With LDA, we obtain for GeTi3O8 (P312) (-4.5% uniaxial strain along [0001]) an average volume per atom of 22.7 A^3/atom.
With PET-MAD-S 1.6 (machine-learned potential), we obtain for SnSi2O6 (C2) ((001) biaxial strain, ε = +0.8%) an average volume per atom of 14.4 A^3/atom.